Simulation summary

Task: estimate the HSE06-D3(BJ) on r2SCAN+rVV10 geometries result for a van der Waals heterostructure of monolayer GaSe on polar monolayer In2Te3 (α-In2Se3 structure) (2×2 on √3×√3 cells, rotated by 30°, the polar layer strained to fit, the polar layer's dipole towards GaSe, which lies on its fourfold side) (remark: not checked against measurements).
Answer: electrostatic potential step ΔV (upper minus lower vacuum) 1.041 V